First-principles data

| formula | case | method | remark | ¹⁴N isotropic hyperfine coupling constant [MHz] | nitrogen-14 anisotropic hyperfine parameter (A∥ − a)/2 [MHz] | quadrupolar coupling constant C_Q for nitrogen-14 [MHz] | spin density integrated over the atom's Voronoi cell [electrons] |
|---|---|---|---|---|---|---|---|
| wurtzite AlN | interstitial hydrogen atom neighboring a germanium atom occupying an aluminum lattice site, charge -1, spin 1/2, about Cs symmetry, nucleus: N with 3 Al at 1.85 to 1.89 Å and 1 Ge at 2.01 Å, 2.01 Å from the atom with the most spin, mean of 2 alike | DD-PBE0 on HSE06 geometries | this charge is never the stable one | 39.5 | 4.71 | 1.33 | 0.102 |